First-principles data

PBE0@PBE run on ZrSiC2 in P3m1 finished: computed bandgap = 1.77 eV
PW91 run on titanium vanadium silicide (TiVSi₂) in Immm, #71, +3% strain along the [001] axis, no transverse cell relaxation finished: computed bandgap = 0.00 eV